Computed values

Calculations on Zr₂CoGa (space group P2₁/m, No. 11) with DFT-HSE06 (remark: doubtful: it includes the strain energy of another functional's geometry) yield a ΔHf of -0.34 eV per atom. Calculations on Pb3ZnSTe3 (space group Amm2) with GAM (remark: doubtful: it relaxed to a cell whose proportions differ from the given one's by over 8%) yield a hole effective mass (harmonic mean over directions) of 0.433 m0. Calculations on CrMoB (space group P4/nbm) with DFT-PBEsol yield a ΔHf of -0.36 eV per atom. Calculations on I substituting for Po in La₂PoH₄ (space group R-3m, No. 166) (1 in 4) with DFT-r2SCAN yield a substitution energy E_sub of 0.17 eV. With DFT-HSE06, we obtain for a (001)-oriented MnIr₄ surface (space group I4/m, No. 87) (3.8 Å film) (remark: not the ground state; doubtful: it includes the strain energy of another functional's geometry) a surface energy γ of 2.74 J m⁻². Calculations on a (110)-oriented TaCoAl₂ surface (space group P4/mmm, No. 123) (8.0 Å film) with DFT (LDA) (remark: doubtful) yield an E_vac − EF of 4.41 eV. With DFT-r2SCAN, we obtain for Ti₂WPd₃Ge₃ (space group Amm2, No. 38) a mean density of states in a window of roughly ±0.4 eV centred on EF of 0.700 states/eV per atom. With v2-sregTM, we obtain for Pt₂GeSi₂ (space group P2₁/m, No. 11) a mean density of states in a window of roughly ±0.2 eV centred on EF of 0.313 states/eV per atom. Calculations on Au substituting for Ge in orthorhombic copper germanium selenide (space group Imm2, No. 44) (1 in 5) with DFT-HSE06 yield a substitution energy E_sub of 1.88 eV. With r²SCAN+D4, we obtain for Se substituting for Br in KSrBr3 (space group R-3) (16.7% Se) a total spin moment per cell of 1 μ_B and a max. atomic spin moment ms of 0.519 μ_B. With DFT (LDA), we obtain for a neutral In vacancy (site 2 of 3) in In6P2As3Sb (space group P-4m2) (24-atom cell, from the pure elements) (remark: doubtful: it includes the strain energy of another functional's geometry) a formation energy E_f of 2.50 eV. With mBEEF, we obtain for Zn₂TaNb₃N₈ (space group R-3m, No. 166) a hole effective mass (harmonic mean over directions) of 0.265 m0.